Calculated properties

r2SCAN+rVV10 predicts that RbO3 (#4) has a heat of formation of -0.71 eV per atom.

r2SCAN, at 0 K, by one route predicts that LiYMgWO6 (#4) has a P_s of 44.5 μC cm⁻².

DFT-r2SCAN predicts that the (12-32) face of Lu3AlO6 (#148) has a specific surface energy of 1.63 J m-2.

DFT-r2SCAN predicts that ScAl3N4 (#38) has a crystal density of 3.31 g/cc, an energy above the convex hull of competing phases of 201 meV per atom and a cohesive energy per atom of 5.81 eV per atom.

Boltzmann equation in the hybrid HSE06 predicts that Ag2MgGeO4 (I-4) has a coherence (tunnelling) conductivity normalised to total κ_L at 300 K (HSE06 + BTE) of 29.46 %, a ratio of maximum to minimum directional lattice thermal conductivity at 300 K from the Boltzmann transport equation with HSE06 of 1.17, a min. principal κ_L (300 K, BTE, HSE06) of 0.94 W/(m·K), an average phonon linewidth as a percentage of frequency at 300 K from a BTE calculation at the HSE06 level of 6.84 % and a HSE06 lattice thermal conductivity κ_lat at 300 K, averaged over x, y and z of 1 W/(m·K).

r2SCAN+U gives IrV3O9 (#15) a K_0 of 47 GPa.

r2SCAN+rVV10 gives La2SnTe (#15) a crystal density of 6.24 g/cc, an energy above the convex hull of competing phases of 11 meV per atom, a cohesive energy per atom of 5.04 eV per atom and a density of states at the Fermi energy of 0.17 per eV per atom.

DFT-r2SCAN gives CeAuIn (P-62m) a rigidity modulus of 35 GPa and a Young's modulus E of 90 GPa.